According to PBEsol, Mg₂Cu₃SbO₆ (space group R3̄c) (-0.8% biaxial strain in the (10-10) plane) has a total energy per atom referenced to zero strain of 1.943 meV atom⁻¹ and an average in-plane stress (tensile positive) of -2.711 GPa.
At the HISS level, Mn₆NiAs₂ (space group P6̄2m) shows a magnetic moment of 3.11 μ_B/atom.
At the r2SCAN level, YZr₄TiGe₄ (space group P4/m) shows a DOS within ~0.2 eV of E_F of 0.884 states/eV per atom, a Hill-averaged shear modulus G_H of 73.29 GPa, a Hill Young's modulus E_H of 182.0 GPa, an elastic stiffness constant C11 of 221.8 GPa, an elastic stiffness constant C12 of 66.24 GPa and an elastic stiffness constant C13 of 75.09 GPa.
According to r2SCAN, BaCdGeS4 (space group P21/m) has an optical transition energy (median) of 6.325 eV.
At the r2SCAN level, Pd₃Ni₇ (space group C2/m) shows a calculated electronic band gap of 0.00 eV.
According to r2SCAN, CsBiF₄ (space group C2) has an average of the 4 shortest interatomic distances from the Bi site of 2.238 Å.
At the LDA level, tetragonal SrHfO3 (space group I4/mcm) (-1.5% uniaxial strain along [110]) (remark: doubtful) shows a hole effective mass (harmonic mean over directions) of 0.733 m_0.
According to HSE06, Sr₃LaTa₂Fe₂O₁₂ (space group P1) (spins alternating (001) planes) has a DOS within ~0.4 eV of E_F of 0.112 states/eV per atom and a max. atomic spin moment m_s of 3.939 Bohr magnetons.